crystal, symmetry, system, theory, remark, energy of formation [eV]
monoclinic GaB₃N₂P₂, Cm, "neutral B_Ga (3-fold site), 32-atom host supercell, chemical potentials taken from the elemental phases", rev-vdW-DF2, doubtful: it includes the strain energy of another functional's geometry, -0.36
trigonal ordered Hf₀.₂₅Zr₀.₇₅Sb₀.₅As₀.₅, P3m1, "neutral V_Zr (site 3 of 3), 32-atom host supercell, chemical potentials taken from the elemental phases", r²SCAN, -, 2.82
triclinic ordered In₀.₁₂₅Ga₀.₆₂₅Al₀.₂₅Sb, P1, "neutral Ga_Al (site 1 of 2), 32-atom host supercell, chemical potentials taken from the elemental phases", GGA-PBEsol, -, 0.02
trigonal Sr₂Mg₆Sn₃, P31m, "neutral Sn_Sr, 33-atom host supercell, chemical potentials taken from the elemental phases", r²SCAN+rVV10, -, 2.80
trigonal SrPbTeO₆, P312, "neutral Teᵢ, 27-atom host supercell, chemical potentials taken from the elemental phases", HSE, -, 2.50
SrGeP2O8, C2/c, "neutral P interstitial, 48-atom cell, from the pure elements", MACE-MPA-0 (machine-learned potential), -, 3.51
tetragonal In₂SbBi, I4̄2d, "neutral In_Bi, 32-atom host supercell, chemical potentials taken from the elemental phases", mBEEF, doubtful: it includes the strain energy of another functional's geometry, 0.69
MgBeSe2, Cm, "neutral Se vacancy (next to 1 Be), 48-atom cell, from the pure elements", HSE, -, 4.00
rhombohedral TaW₇, R3̄m, "neutral V_W (site 3 of 3), 32-atom cell, W-rich growth conditions", r²SCAN, -, 4.47
orthorhombic TiMo₅PtAl, Pmm2, "neutral V_Pt, 32-atom host supercell, chemical potentials taken from the elemental phases", HSE, doubtful: it includes the strain energy of another functional's geometry, 4.60
orthorhombic Ge₇C, Imm2, "neutral C_Ge (site 2 of 7), 32-atom cell, C-rich growth conditions", PET-MAD-S 1.6 (machine-learned potential), -, 2.54
tetragonal TiNb₁₄Al, P4/mmm, "neutral V_Nb (site 1 of 5), 32-atom host supercell, chemical potentials taken from the elemental phases", HSE, doubtful: it includes the strain energy of another functional's geometry, 2.67
rhombohedral Pd₂Sn₄Sb, R3̄m, "neutral Sn_Sb, 28-atom host supercell, chemical potentials taken from the elemental phases", DFT-LDA, doubtful: it includes the strain energy of another functional's geometry, -0.14
trigonal CaFeTeO₆, P312, "neutral Caᵢ, 27-atom host supercell, chemical potentials taken from the elemental phases", GGA-PBEsol, doubtful, -2.56
trigonal Ti₃Co₂Ga₃, P31m, "neutral V_Co, 24-atom host supercell, chemical potentials taken from the elemental phases", r²SCAN, -, 1.00
hexagonal Sc₂NbB₆, P6/mmm, "neutral V_B, 27-atom host supercell, chemical potentials taken from the elemental phases", PET-MAD-S 1.6 (machine-learned potential), -, 2.78